Calculated properties

formula & system & functional & remark & decadic logarithm of the unimolecular rate constant (s⁻¹) for reaction of the adsorbed complex at 100 °C & decadic logarithm of the unimolecular rate constant (s⁻¹) for reaction of the adsorbed complex at 200 °C & decadic logarithm of the unimolecular rate constant (s⁻¹) for reaction of the adsorbed complex at 300 °C & decadic logarithm of the unimolecular rate constant (s⁻¹) for reaction of the adsorbed complex at 400 °C \\
\hline
α-cristobalite SiO2(101) with 4.9 single silanols per nm² & reaction O-Ta(OEt)4* + H2O → O-Ta(OH)(OEt)3* + EtOH (co-reactant's ligand exchange; following O-H* + Ta(OEt)5 → O-Ta(OEt)4* + EtOH; the grafted Ta is bonded to one O and one OH of the surface), 1.63 nm² cell & transition-state theory on rev-vdW-DF2//r2SCAN+rVV10 & r2SCAN+rVV10 missed its lab check on barriers; the products lie above the transition state & 9.5 & 10.1 & 10.5 & 10.7 \\